Computed values

With HSE06 ΔSCF on r2SCAN geometries, we obtain for an O atom (neighbours Ga at 1.86 Å (which has 5 O), In at 2.05 Å (5 O), In at 2.24 Å (6 O)) in amorphous indium-gallium oxide (1:1 In:Ga) (defect-free quenched configuration #3) (remark: not checked against measurements; a learned potential made the glass) an O 1s chemical shift in binding energy, referenced to the average of all O sites in the defect-free film of -0.26 eV.
With DFT-r2SCAN, we obtain for O on N's site in a stack of amorphous HfO2 between TiN(001) electrodes with 5.2 more O per nm² (in the electrode's outer plane at interface 1, at a site bonded to 1 Hf + 5 Ti, 8.6×10¹³ per cm²) (remark: one site in one model) an O–Ti bond length, the shortest bond of the O atom of 2.07 Å and a net atomic charge of O from Bader analysis of -1.39 e.
With ωB97M-V//ωB97X-D3(BJ), we obtain for the unimolecular decomposition RuClBr3⁻ → Br⁻ + RuClBr2 in vacuum (remark: not checked against measurements; a ground state's spin is unsure) an energy change on dissociation at 0 K of 2.72 eV.
With CCSD(T)//ωB97X-D3(BJ), we obtain for the gas-phase electron-impact dissociative ionization HfH + e⁻ → Hf⁺ + H + 2e⁻ (remark: not checked against measurements; includes a large, rough spin-orbit shift; an atom's spin-orbit lowering may be too small) a 0 K thermochemical limit for the reaction of 9.23 eV.
With PBE0-D3(BJ), we obtain for gaseous WF6(OMe2) a W-L bond length (L bound through F) of 1.835 Å, a W-L bond length (L bound through O) of 3.672 Å, an IAO net atomic charge on the central tungsten atom of 2.49 e and a Q_Bader of the central W of 3.57 e.
With HSE06 on r2SCAN geometries, we obtain for a Zn atom (bonded to 5 O; 3.60 Å from the defect) at interstitial H (charge -1; as a hydroxyl; nearest metals Zn at 2.2 Å, In at 2.6 Å, Zn at 2.9 Å, In at 3.1 Å and In at 3.1 Å) in amorphous indium-zinc oxide (2:1 In:Zn) (remark: such values missed their lab check; a learned potential made the glass; the structure isn't a minimum in HSE06; it may ionize in a larger cell; metals trap two of the electrons, and in HSE06 such forms are almost never as stable as charge +1; includes a lasting rearrangement of the glass) a ⁶⁷Zn quadrupolar coupling constant C_Q of 12.9 MHz.
With HISS, we obtain for the point defect Pd_Hf in monoclinic HfO2 (net spin moment: 1 μB for charge -3, 0 μB for charge -4) (remark: it has rearranged away from the named sites; a lower electronic state was found; such values missed their lab check) a vertical defect-to-conduction-band transition energy, initial charge -4 of 2.91 eV.
Calculations on the gas-phase abstraction pathway from ZrCl4 + CH3 to ZrCl3 + CH3Cl with ωB97M-V//ωB97X-D3(BJ) yield an Eckart transmission coefficient for the highest-energy transition state at 100 °C of 1, an Eckart transmission coefficient for the highest-energy transition state at 200 °C of 1, an Eckart transmission coefficient for the highest-energy transition state at 300 °C of 1 and an Eckart transmission coefficient for the highest-energy transition state at 400 °C of 1.
Calculations on the Y-Pt-In compound YPtIn (P-62m, hexagonal) (relaxed using the r2SCAN functional) with LAK yield a specific Sharvin conductance, (0001) plane of 0.626 ×10¹⁵ S/m², a specific Sharvin conductance, (10-10) plane of 0.376 ×10¹⁵ S/m², a specific Sharvin conductance, (11-20) plane of 0.381 ×10¹⁵ S/m² and a specific Sharvin conductance, (10-11) plane of 0.612 ×10¹⁵ S/m².
With transition-state theory on rev-vdW-DF2//r2SCAN+rVV10, we obtain for the ligand transfer Cl* + Zn(C2H5)2 → C2H5* + ZnCl(C2H5), which hands C2H5 to a top Cu atom (originally bonded to 4 Cl) on (001)-oriented CuCl2 surface (simulation cell with a 1.67 nm² cross-section parallel to the surface) (remark: r2SCAN+rVV10 missed its lab check on barriers; a barrierless path may exist; a higher saddle may lie on the way; a lower magnetic state may exist; a spin crossing wasn't calculated; its electronic state is in doubt; the products lie above the transition state) a lg(k/s⁻¹) at 150 °C, reactant already adsorbed of -0.2, a lg(k/s⁻¹) at 250 °C, reactant already adsorbed of 2.3 and a lg(k/s⁻¹) at 350 °C, reactant already adsorbed of 3.9.
With DFT-HSE06, we obtain for a Si dangling bond (backed by two Si and one O) with added NH2 near the interface of HfO2/SiO2 on Si(001) (0.6 Å beneath the top (001) surface of Si in contact with SiO2, interface 1) (remark: one site in one model; the site was built around H, so may be tight; a lower structure may be missing; not checked against measurements) a passivation reaction energy (negative if exothermic) exchanging atoms with N2 molecules and H2 molecules (Fermi level at mid-gap of Si) of -2.42 eV and a ΔE_pass (from NH3, 1/2 H2 released, EF at Si midgap, negative if exothermic) of -1.31 eV.
With ωB97X-D3(BJ), we obtain for gaseous BCl2(NHMe)⁻ (doublet, anion of: dichloro(methylamino)borane) (remark: the ion is at best metastable) a zero-point energy of 1.629 eV.
With B2GP-PLYP-D3(BJ)//ωB97X-D3(BJ), we obtain for gas-phase WO2H fragmenting into W(O)H and atomic oxygen (remark: not checked against measurements) a 0 K bond dissociation energy of 7.57 eV.
With transition-state theory on HSE06-D3(BJ)//r2SCAN+rVV10, we obtain for the reaction O-H* + GaCl3 → O-GaCl2* + HCl at a full inhibitor layer of (dimethylamino)trimethylsilane (bound by SiMe3(NMe2) + H* → SiC3H9* + C2H7N; 2.7 per nm²), less one molecule per cell, on amorphous Al2O3 with 7.2 OH per nm² (1.11 nm² cell, gas at 10 Pa) (remark: not checked against measurements; from a constrained structure, not a true saddle; one patch of a glass that a learned potential made; the slab has a lower form; the true top may be higher; with estimated vibrations) a log10(net TOF / s⁻¹) at 150 °C, without competing reactions of -3.0, a log10(net TOF / s⁻¹) at 250 °C, without competing reactions of 0.1 and a log10(net TOF / s⁻¹) at 350 °C, without competing reactions of 2.1.
With RPBE ΔSCF on r2SCAN+rVV10 geometries, we obtain for a surface Ru atom (bonded to H, 6 Al and 4 Ru, and to Si of the adsorbate; 0.1 Å above the adsorbate-free surface's top heavy atom; one of 2 alike) beside reacted SiH4 (split into SiH2 (on Ru) and 2 × H (on Ru)) on bare RuAl(110) (coverage 1.00 per nm²) (remark: its lab check passed, but had no case like this; its calibration, in a metal, may not carry over; other products may be lower) a Ru 3d5/2 binding energy (referenced to the Fermi level, calibrated to one measured line) of 278.96 eV.
Calculations on Y–O bond cleavage in the yttrium silicate cluster model Y(OH)2(H2O)–OSi(OH)3 by aqueous H2O2 with the reagent's O–O bond left intact (plus 3 explicit H2O, etchant conc. 1 M, route beginning with attachment of the incoming group to the metal) with LC-ωPBE-D3(BJ)/SMD//B3LYP-D4 (remark: this method missed its lab check; the change with temperature is unreliable; the metal has fewer neighbors than in many solids, so may react far more easily than its film; the metal may hold too few waters; ωB97M-V's barriers on metals are below measured ones; forms with a further bridge, which can be much lower, were left out) yield a lg(k/s⁻¹) per bond from Eyring theory at 80 °C and c(etchant) = 1 mol/L of 5.2.